{"compound": "In-Ga-Zn oxide (amorphous, 1:2:1 metal atomic ratio)", "system": "In atom (bonded to 6 O at 2.06 to 2.50 Å), defect-free, quenched sample 4", "method": "r²SCAN with semicore states", "remark": "such values missed their lab check, which had only other elements; a learned potential made the glass", "¹¹⁵In quadrupolar coupling constant C_Q [MHz]": 246}
{"compound": "an isolated pair of neutral Zr and Bi atoms", "system": "lowest electronic state found, relative to the separate atoms", "method": "scalar-relativistic ωB97M-V", "remark": "not checked against measurements", "interaction energy ΔE_int at 0.8 Å [eV]": 757.2, "interaction energy ΔE_int at 0.9 Å [eV]": 468.3, "interaction energy ΔE_int at 1 Å [eV]": 299.9}
{"compound": "defect complex of an oxygen vacancy and an added hydrogen atom near the a-HfO₂/a-InGaZnO₄ heterointerface", "system": "1.0 Å into the amorphous InGaZnO4 from interface 1", "method": "DFT-HSE06", "remark": "one site in one model; one charge is only metastable; the passivant doesn't stay bonded at the defect; includes a wider rearrangement of the stack; this method missed its lab check", "+3/+2 CTL referenced to the VBM of amorphous InGaZnO₄ [eV]": 4.36}
{"compound": "the reaction Hf(N(CH3)2)N* + H* → HfN* + HN(CH3)2* on Hf/N-terminated HfN(100)", "method": "optB88-vdW//rev-vdW-DF2", "remark": "this method puts whole depositions too far uphill; the program warned about an electronic state", "reaction energy with each species adsorbed separately [eV]": 1.18}
{"compound": "tetragonal (P42/nmc) Hf₀.₅Zr₀.₅O₂ doped with Y on 6.25% of the cation sites, with compensating vacancies on 1.56% and uncompensated vacancies on 1.56% of the O sites", "system": "stress-free, one quasi-random Hf15Zr15Y2O62 cell", "method": "DFT-HSE06", "remark": "not checked against measurements", "shortest pseudocubic lattice parameter [Å]": 5.084, "intermediate pseudocubic lattice parameter [Å]": 5.085, "longest pseudocubic axis [Å]": 5.171}
{"compound": "HfO₂", "space_group": "P2₁/c", "system": "baddeleyite structure, axes a < b < c, β = 100°, in compression along [001], other stresses relaxed", "method": "DFT-r2SCAN", "bond distance r_Hf–O (bond stretched most by the load, compressive strain 10%) [Å]": 2.100, "bond distance r_Hf–O (bond stretched most by the load, compressive strain 12%) [Å]": 2.107, "bond distance r_Hf–O (bond stretched most by the load, compressive strain 14%) [Å]": 2.115, "bond distance r_Hf–O (bond stretched most by the load, compressive strain 16%) [Å]": 2.127, "bond distance r_Hf–O (bond stretched most by the load, compressive strain 16.5%) [Å]": 2.132, "bond distance r_Hf–O (bond stretched most by the load, compressive strain 17%) [Å]": 2.137}
{"compound": "gaseous TeF3", "system": "name: tellurium trifluoride", "method": "PBE0-D3(BJ)//ωB97X-D3(BJ)", "remark": "not checked against measurements", "vertical ionization potential [eV]": 10.65, "adiabatic ionisation energy [eV]": 8.54, "EA_vert [eV]": 2.61, "first VDE of the corresponding monoanion [eV]": 3.14}
{"compound": "gas-phase dissociation ZrCp(NMe2)2⁻ → ZrCp(NMe2)⁻ + NMe2", "method": "ωB97M-V//ωB97X-D3(BJ)", "remark": "not checked against measurements; a ground state's spin is unsure; more diffuse functions might bind the anion more; the ion is at best metastable", "E_diss at 0 K [eV]": 3.65}
{"compound": "transfer of one hydrogen atom from adsorbed MoO(NH₃)(OH) to the Mo/N-terminated β-Mo₂N(001) surface to leave adsorbed MoO₂(NH₃)", "method": "r²SCAN+rVV10//rev-vdW-DF2", "remark": "this method puts whole depositions too far uphill", "reaction energy with each species adsorbed separately [eV]": -0.57}
{"compound": "atomic H on C-precovered Rh(111) (4.0 C/nm²)", "system": "1.01 nm² cell", "method": "rev-vdW-DF2", "shortest H–Rh bond length between adsorbate and surface [Å]": 1.84}
{"compound": "gas-phase reaction ZnCl(OiPr) → ZnCl(OH) + propene", "method": "transition-state theory on CCSD(T)//PBE0-D3(BJ)", "remark": "not checked against measurements", "base-10 logarithm of the high-pressure limiting rate constant (in s⁻¹) at 200 °C": -14.1, "base-10 logarithm of the high-pressure limiting rate constant (in s⁻¹) at 300 °C": -9.1, "base-10 logarithm of the high-pressure limiting rate constant (in s⁻¹) at 400 °C": -5.6}
{"compound": "substitutional Ag on the Al site at the Σ5(310)[001] symmetric tilt grain boundary of CsCl-type RuAl", "system": "1.18 solute atoms per nm²", "method": "DFT-PBEsol", "remark": "not checked against measurements", "segregation energy at the most favorable site relative to the corresponding bulk RuAl site, negative if segregating [eV]": -1.58}
{"compound": "zinc- and titanium-codoped wurtzite GaN, with 16.7% and 16.7% of cation sites occupied, respectively", "system": "stress-free, one quasi-random Ga32Zn8Ti8N48 cell", "method": "DFT-PBEsol", "remark": "the same calculation in HSE06 missed its lab check", "calculated VBM–CBM gap (counting any defect levels) [eV]": 1.32}
{"compound": "ZnO", "system": "interstitial C (Cᵢ) diffusion, path: the lowest for long-range travel within one plane, charge +2", "method": "DFT-HSE06", "remark": "not checked against measurements", "migration barrier [eV]": 1.26}
{"compound": "gaseous Ge(SiH3)2", "system": "name: bis(silyl)germanium", "method": "ωB97M-V without VV10//ωB97X-D3(BJ)", "molecular dipole moment [D]": 0.61}
{"compound": "WN", "space_group": "Pm-3m", "system": "Co migration by the interstitial mechanism", "method": "RPBE on r²SCAN geometries", "local magnetic moment on Co in the transition state [Bohr magnetons]": 0.44}